{"compound": "AlV2O6(OH)", "space_group": "No. 65", "method": "r2SCAN meta-GGA", "calculated density [g/cm^3]": 2.03, "signed distance to the hull of all other phases (positive above) [meV atom⁻¹]": 12, "cohesive energy Ec [eV/atom]": 5.68}
{"compound": "Y2CF2", "space_group": "No. 164", "method": "r2SCAN+D4", "calculated density [g/cm^3]": 5.18}
{"compound": "CoGaO3", "space_group": "C2/m", "method": "r2SCAN meta-GGA", "calculated density [g/cm^3]": 6.04, "signed distance to the hull of all other phases (positive above) [meV atom⁻¹]": 58, "cohesive energy Ec [eV/atom]": 4.87}
{"compound": "wollastonite-type calcium metagermanate", "measured": "density = 3.75 g/cm³ (wollastonite type)", "method": "r2SCAN meta-GGA", "calculated density [g/cm^3]": 3.69, "signed distance to the hull of all other phases (positive above) [meV atom⁻¹]": 12, "cohesive energy Ec [eV/atom]": 5.42}
{"compound": "PbAl2S3", "space_group": "No. 164", "method": "r2SCAN meta-GGA", "calculated density [g/cm^3]": 4.44, "cohesive energy Ec [eV/atom]": 4.15, "total density of states (TDOS) at EF [per eV per atom]": 0.12}
{"compound": "Cd29In2Se24S8", "space_group": "No. 111", "method": "r2SCAN+rVV10", "calculated density [g/cm^3]": 5.39, "cohesive energy Ec [eV/atom]": 2.84}
{"compound": "AlTi15O32", "space_group": "No. 115", "method": "r2SCAN+U", "calculated density [g/cm^3]": 3.82, "signed distance to the hull of all other phases (positive above) [meV atom⁻¹]": 32, "total density of states (TDOS) at EF [per eV per atom]": 0.10}
{"compound": "BaZnAl4Si2", "space_group": "No. 123", "method": "DFT (PBEsol)", "calculated density [g/cm^3]": 3.79, "signed distance to the hull of all other phases (positive above) [meV atom⁻¹]": 40, "total density of states (TDOS) at EF [per eV per atom]": 0.25}
{"compound": "GeSi11C12", "space_group": "No. 156", "method": "r2SCAN+rVV10", "calculated density [g/cm^3]": 3.49, "signed distance to the hull of all other phases (positive above) [meV atom⁻¹]": 31, "cohesive energy Ec [eV/atom]": 6.50}
{"compound": "Co2Zn", "space_group": "P43212", "method": "r2SCAN meta-GGA", "calculated density [g/cm^3]": 8.55, "signed distance to the hull of all other phases (positive above) [meV atom⁻¹]": 65, "cohesive energy Ec [eV/atom]": 3.62, "total density of states (TDOS) at EF [per eV per atom]": 0.60}
{"compound": "Ca6Ni16Si7", "space_group": "No. 160", "method": "r2SCAN meta-GGA", "calculated density [g/cm^3]": 5.51, "signed distance to the hull of all other phases (positive above) [meV atom⁻¹]": 64, "cohesive energy Ec [eV/atom]": 4.58, "total density of states (TDOS) at EF [per eV per atom]": 0.39}
{"compound": "Sr3PbSe4", "space_group": "No. 217", "method": "r2SCAN+rVV10", "calculated density [g/cm^3]": 5.40, "signed distance to the hull of all other phases (positive above) [meV atom⁻¹]": 10, "cohesive energy Ec [eV/atom]": 4.41}